Crystal; Space group; Case; Functional; Remark; Result; expt.
14H-carborundum; -; biaxial ε_∥ = -1.5%, (101̄0) plane; PBE; -; "directionally averaged hole effective mass (harmonic mean) 0.702 m₀; mean in-plane stress (negative in compression) -8.422 GPa"; unstrained SiC (4H, P63mc): hole mass = 1 m_e (300 K)
Cs₂Ge₂Br₃I₃; Cm, #8; biaxial ε_∥ = -2.4%, (001) plane; GLLB-SC; -; directionally averaged hole effective mass (harmonic mean) 0.065 m₀; -
LiOH; P4/nmm; -2% biaxial strain in the (001) plane; LDA; -; "directionally averaged hole effective mass (harmonic mean) 1.637 m₀; energy difference ΔE with respect to the unstrained lattice 1.861 meV atom⁻¹; mean in-plane stress (negative in compression) -1.862 GPa"; -
aluminium nitride (AlN); -; ultrathin sheet; revPBE+D3(BJ); -; directionally averaged hole effective mass (harmonic mean) 1.487 m₀; -
ZrWO₅; Pmn2₁, #31; -; LDA; doubtful; directionally averaged hole effective mass (harmonic mean) 2.535 m₀; -
Mg₂SnGeO₆; R3, #146; -; r2SCAN; -; directionally averaged hole effective mass (harmonic mean) 2.284 m₀; -
Ge₂CO₆; C222, #21; 7.5 GPa; AM05; doubtful; directionally averaged hole effective mass (harmonic mean) 2.696 m₀; -
GeBiSbTe₄; -; ultrathin sheet; revPBE; -; directionally averaged hole effective mass (harmonic mean) 0.347 m₀; -
HgZnPI; Pmm2, #25; -; mBJ; doubtful; directionally averaged hole effective mass (harmonic mean) 1.154 m₀; -
MgZn₄S₅; R3m, #160; biaxial ε_∥ = -1.5%, (0001) plane; PBE+D4; -; directionally averaged hole effective mass (harmonic mean) 0.465 m₀; -
Sc2Ge2Te5; P-3m1; +3% biaxial strain in the (0001) plane; rev-vdW-DF2; -; "directionally averaged hole effective mass (harmonic mean) 0.444 m₀; energy difference ΔE with respect to the unstrained lattice 12.27 meV atom⁻¹; mean in-plane stress (negative in compression) 2.242 GPa"; -
In₂Al₃P₄As; R3m, #160; -; LDA; -; directionally averaged hole effective mass (harmonic mean) 0.254 m₀; -
platinum disulphide (PtS₂); -; ultrathin sheet, in-plane ε_xx = ε_yy = +4%; PBE+SOC; -; directionally averaged hole effective mass (harmonic mean) 0.798 m₀; -
GeC2O6; C222; -; PBE; doubtful; directionally averaged hole effective mass (harmonic mean) 2.385 m₀; -
zinc pyroarsenate (Zn₂As₂O₇); C2/m, #12; biaxial ε_∥ = -1%, (010) plane; r2SCAN; -; "directionally averaged hole effective mass (harmonic mean) 1.615 m₀; energy difference ΔE with respect to the unstrained lattice 1.372 meV atom⁻¹; mean in-plane stress (negative in compression) -1.688 GPa"; -
germanium carbide (GeC); P3m1, #156; biaxial ε_∥ = -4.5%, (0001) plane; r2SCAN+D3(BJ); -; "directionally averaged hole effective mass (harmonic mean) 0.471 m₀; energy difference ΔE with respect to the unstrained lattice 86.26 meV atom⁻¹; mean in-plane stress (negative in compression) -28.39 GPa"; -
Ge₂SSe; P2₁/m, #11; biaxial ε_∥ = +1.2%, (001) plane; LDA; -; "directionally averaged hole effective mass (harmonic mean) 0.375 m₀; energy difference ΔE with respect to the unstrained lattice 1.999 meV atom⁻¹; mean in-plane stress (negative in compression) 1.252 GPa"; -
YSc₂InN₄; I4̄m2, #119; biaxial ε_∥ = +1%, (001) plane; PBE; doubtful; directionally averaged hole effective mass (harmonic mean) 0.335 m₀; -
K₂TaNbO₆; P4/mmm, #123; -; PBE; doubtful; directionally averaged hole effective mass (harmonic mean) 1.769 m₀; -
Tl₂ClBr; Fd3̄m, #227; -; PBEsol; -; "directionally averaged hole effective mass (harmonic mean) 0.366 m₀; E − E(R3̄m ordering) 0.010 meV atom⁻¹"; -
GeSi₃O₈; Cmmm, #65; -0.75% uniaxial deformation along [010]; PBE; -; "directionally averaged hole effective mass (harmonic mean) 1.276 m₀; energy difference ΔE with respect to the unstrained lattice 0.824 meV atom⁻¹; uniaxial tensile stress (negative in compression) -3.658 GPa"; -
Al₂AsSb; R3m, #160; -; PBEsol; -; "directionally averaged hole effective mass (harmonic mean) 0.188 m₀; VRH shear modulus G 32.90 GPa; E_VRH 83.62 GPa; elastic constant C11 109.6 GPa; elastic constant C12 37.91 GPa"; -
ScIn2GaN4; C2/m; -; LDA; doubtful; directionally averaged hole effective mass (harmonic mean) 0.682 m₀; -
W₂MoO₉; Cmmm, #65; -1.5% uniaxial deformation along [010]; vdW-DF2; doubtful: the gap is so narrow that the bands may be inverted; directionally averaged hole effective mass (harmonic mean) 1.946 m₀; -